Simulation summary

Compound & System & Functional & Remark & Result \\
\hline
methylated a-SiO2 slab modeling SiOCH, bearing 2.8 Si-CH3 groups and 1.4 OH groups per nm² & Co(CO)3(NO) adsorbed, A = 1.45 nm² per cell & r2SCAN+rVV10 & one patch of a glass that a learned potential made; the slab may have a lower form & closest N···H contact, N of the molecule to H of the surface 2.38 Å; q_Bader of the adsorbed molecule 0.02 e \\
Co atom inserted into amorphous Si2N2O & EF at midgap & r2SCAN+rVV10 on r2SCAN geometries & not checked against measurements; a learned potential made the glass; the guest binds to a flaw of the glass in some cells & energetically favored charge state 0.00 e \\